When Sr2Ag4ZnSn3 [P-4m2] is calculated with r2SCAN meta-GGA, the B0 is 57 GPa.

When Ca₅RhAu₄ [P4/mmm] is calculated with r2SCAN meta-GGA, the formation enthalpy is -0.72 eV per atom.

We ran r2SCAN+rVV10 on HgTi₂Se₄ [C2/m] and found that its Fermi-level density of states g(EF) in the presence of SOC is 0.18 per eV per atom.

We ran r2SCAN+rVV10 on Ba₁₀N₅IBr₄ [R3̄m] and found that its number of electrons in occupied 4p states per Br atom is 5.7 and its occupied Br 4p band center relative to the valence band maximum is -4.19 eV.

When Ca₂Fe₂As₂N [C2/m] is calculated with r2SCAN meta-GGA, the B0 is 70 GPa.

We ran r2SCAN+U shifted to the HSE06 gap on KNiGa2(PO4)3·2H2O [C2/c] and found that its photon energy at which the direct absorption coefficient reaches 1 μm⁻¹ is 6.05 eV, its calculated absorption onset relative to the band gap is 0.08 eV, its photon energy at which the direct absorption coefficient reaches 10 μm⁻¹ is 7.62 eV, its direct contribution to the absorption coefficient at 589 nm is 0.00 per μm and its η_max of an ideal 0.5 μm thick solar cell (direct transitions only) is 0.0 %.

When Sr₄Pd₂Ag₅ [P2/m] is calculated with r2SCAN meta-GGA, the DOS at the Fermi level is 0.37 per eV per atom.

When CrRhPt2 [P4/mmm] is calculated with r2SCAN meta-GGA, the interband contribution to ε2 at 3 eV is 19 and the interband contribution to ε2 at 5 eV is 5.7.

When K₂AlH₄F [P4/mmm] is calculated with r2SCAN meta-GGA, the average QTAIM atomic volume of K is 21.2 Å³, the average QTAIM atomic volume of Al is 4.0 Å³, the average QTAIM atomic volume of H is 14.6 Å³ and the average QTAIM atomic volume of F is 13.2 Å³.

We ran r2SCAN+SOC on Rb₂U₃ZrO₁₂ [R3̄m] and found that its valence-band spin-splitting energy is 0.00 meV, its k-linear spin-splitting coefficient of the valence band is 0.00 eV Å, its spin-orbit-induced spin splitting in the conduction band is 0.00 meV and its CB spin-splitting coefficient α is 0.00 eV Å.

When Mg4MnPt15 [P4/mmm] is calculated with r2SCAN meta-GGA, the DOS at the Fermi level is 0.84 per eV per atom.

We ran r2SCAN meta-GGA on Y₄GeAsSe₂ [P2/m] (remark: metallic, and in good metals electrons carry most of the heat) and found that its B/G is 1.47, its longitudinal sound velocity is 5.13 km s⁻¹, its transverse speed of sound is 3.06 km s⁻¹, its mean acoustic wave velocity is 3.39 km s⁻¹, its Debye temperature is 346 K and its minimum lattice thermal conductivity κ_min is 0.74 W/(m·K).